## AgCuAl (I4mm), (100) surface, 7.9 Å film
EAM (force field) results
surface formation energy: 1.27 J/m^2